Simulation summary

compound & system & theory & remark & phonon frequency at 50% thermal conductivity accumulation [THz] & phonon mean-free-path threshold below which 50% of heat conduction occurs [nm] \\
\hline
4H-carborundum & molybdenum substituting for silicon, polytype 4H, cubic (k) Si site, charge state +2, N$_{def}$ = 1E20 cm^-3, temperature 300 K, RTA solution, carrier scattering of phonons omitted & PBEsol (partly with r²SCAN force constants) + T-matrix and Boltzmann transport & the same calculation in r2SCAN missed its lab check on dopants that give free carriers; the defect's scattering is probably a little low; from a small supercell, whose images affect the defect strongly & 2.5 & 1400 \\